Computed values

[hybrid DFT (HSE06)] CuAsS₂ (space group Pnma, #62): theoretical band gap = 1.17 eV
[r2SCAN+rVV10] HgScInSnS₆ (space group P2/c, #13), Agᵢ defect (remark: may include the filling of a band): Ag–host binding energy for a single guest atom = 0.06 eV
[r2SCAN+U] Sr₈Cu₄(AsO₄)₇(CO₃)F (space group Pm, #6): enthalpy of formation = -2.16 eV atom⁻¹
[DFT (PBEsol)] Ti₂Cr₇FeAs₆S₂ (space group P1̄, #2): atomic volume = 14.0 A^3/atom
[r2SCAN+rVV10] YBiTiO6 (space group P312): enthalpy of formation = -2.58 eV atom⁻¹
[DFT (r2SCAN)] Ba₄Hf₂Nb₄O₁₃ (space group I4/mmm, #139): enthalpy of formation = -3.11 eV atom⁻¹
[r2SCAN+rVV10] Sr4MgSiTe2Se (space group P4/nmm), neutral Se vacancy, Se-rich: defect formation energy = 5.21 eV
[hybrid DFT (HSE06)] GdCuHg₇Cd₃Te₄Se₈ (space group P1, #1): theoretical band gap = 0.73 eV
[DFT (r2SCAN)] TbNiGe (space group I41md) (remark: 4f moments left out): magnetization M = 0.00 μ_B/atom
[DFT (r2SCAN)] BeSiP2 (space group I-42d): bulk modulus B = 100 GPa
[DFT (r2SCAN)] Pr23Mg4Pt7 (space group P63mc): atomic volume = 30.7 A^3/atom
[r2SCAN+U] SrMn2O8 (space group Fddd): magnetization M = 0.00 μ_B/atom